| compound | space group | system | method | remark | surface energy [J/m^2] |
|---|---|---|---|---|---|
| (1 0 0) LaPdZnGa2 surface | I-4m2 | 6.5 Å film | GGA-PBEsol | - | 1.27 |
| (1 0 0) RbSrCl2Br surface | P4/mbm | 11.4 Å film | r²SCAN | - | 0.26 |
| (1 0 0) Ca2PdH4 surface | I4/mmm | 5.3 Å film | PET-OMAD-S (machine-learned potential) | - | 1.02 |
| (1 1 0) TiAuZn2 surface | F-43m | 11.0 Å film | r2SCAN+SOC | doubtful: it includes the strain energy of another functional's geometry | 1.32 |
| (1 0 0) Ta2Si surface | Pnma | 13.4 Å film | MS-PBEl | doubtful: it includes the strain energy of another functional's geometry | 3.30 |
| (10-10) Ti3Ir2NiGa3 surface | P-62m | 12.3 Å film | vdW-DF-cx | doubtful: it includes the strain energy of another functional's geometry | 2.77 |
| (1 0 0) Cd3Zn2Se2Te3 surface | Imm2 | 8.7 Å film | SCAN+rVV10 | doubtful: it includes the strain energy of another functional's geometry | 0.35 |
| (0 0 1) LaNi4In6 surface | I-42m | 14.2 Å film | GGA-PBEsol | - | 1.42 |
| (1 0 0) Zr2Sn surface | Pnma | 8.9 Å film | HISS | doubtful: it includes the strain energy of another functional's geometry | 1.83 |
| (10-10) Sc3Rh2PdGa3 surface | P-62m | 12.4 Å film | HSE06 | doubtful: it includes the strain energy of another functional's geometry | 1.77 |
| (0 0 1) IrCo2 surface | C2/m | 17.5 Å film | SevenNet-l3i5 (machine-learned potential) | - | 2.35 |
| (1 1 0) BaYIn2 surface | P4/mmm | 8.3 Å film | HSE06 | doubtful: it includes the strain energy of another functional's geometry | 0.60 |